* SnGe<sub>2</sub>Si<sub>2</sub> (001) in C2/m, film thickness: 11.0 Å, termination: H: DFT-HSE06 computed smallest direct gap 1.423 eV, surface energy referenced to the bulk and molecular H<sub>2</sub> 0.422 J/m²
* HfSnS<sub>2</sub>Te<sub>2</sub> in P3m1, point defect Va<sub>Te</sub><sup>0</sup> (site 2 of 4), pure-element reservoirs, 36-atom supercell: MACE-MPA-0 (machine-learned potential) (remark: doubtful: it includes the strain energy of another functional's geometry) energy of formation 2.14 eV
* Sc<sub>2</sub>ZrGa<sub>2</sub> (101) in P4/mbm, slab thickness = 12.3 Å: HISS workfunction 3.45 eV
* cobalt phosphosulphide in P2<sub>1</sub>/c: DFT-HSE06 computed smallest direct gap 1.824 eV
* UBi<sub>2</sub>O<sub>6</sub> (11-20) in P-3m1, slab thickness = 7.7 Å: PBEsol+U specific surface energy 0.55 J/m²
* SrPt2Zn3 in P6/mmm: DFT-HSE06 density of states within about 0.4 eV of the Fermi energy 0.311 states/eV per atom
* Nb<sub>6</sub>PtGa (100) in I4/mmm, slab thickness = 11.9 Å: DFT-HSE06 density of states within about 0.2 eV of the Fermi energy 0.746 states/eV per atom
* In<sub>2</sub>Ga<sub>2</sub>PSb<sub>3</sub> (11-20) in P3m1, slab thickness = 8.7 Å: DFT-HSE06 computed electronic band gap 1.53 eV